* copper (Fm-3m, cubic), substitutional S-S pair on Cu sites, cell with 108 lattice sites, actual separation 4.45 Å, nominal site separation 4.37 Å, 2 mutual host neighbours: RPBE on rescaled r²SCAN geometries (remark: the same calculation in r2SCAN missed its lab check on indium's pairs in Cu and Ag; the interaction reaches far, so further shells and periodic images may matter) pair binding energy (positive when binding is favorable) -0.058 eV